PBE0-D3(BJ)//ωB97X-D3(BJ) gives the post-reaction complex of the gas-phase protolysis TiHCl3 + H2 → TiH2Cl2 + HCl (spin singlet) (remark: not checked against measurements) a relative enthalpy ΔH at 298 K (isolated reactants taken as zero) of 154.6 kJ mol⁻¹.
PW6B95-D3(BJ)//ωB97X-D3(BJ) gives the gas-phase Al(CH3)2Cl···SiCl(CH3)3 adduct formed prior to ligand exchange to Al(CH3)Cl2 and Si(CH3)4 (spin singlet) (remark: not checked against measurements) a relative enthalpy ΔH at 298 K (isolated reactants taken as zero) of -48.7 kJ mol⁻¹.
ωB97M-V//ωB97X-D3(BJ) predicts that the reactant complex (RC) for the insertion reaction ReCl5 + SiF2 → Re(SiClF2)Cl4 in the gas phase (triplet multiplicity) (remark: not checked against measurements; strong spin-orbit coupling is left out) has a relative enthalpy ΔH at 298 K (isolated reactants taken as zero) of -18.9 kJ mol⁻¹.
PBE0-D3(BJ)//ωB97X-D3(BJ) gives the reactant complex of the gas-phase ligand exchange ScHBr2 + SiH4 → ScH2Br + SiH3Br (singlet) (remark: not checked against measurements) a relative enthalpy ΔH at 298 K (isolated reactants taken as zero) of -40.7 kJ mol⁻¹.